kolymite (Cu7Hg6): calculated and measured properties

Density. Calculations give 12.91 g/cm³ with DFT (r2SCAN). Experiment gives 13.1 g/cm³ (kolymite, calculated from cell) and 13 g/cm³ (kolymite, cubic).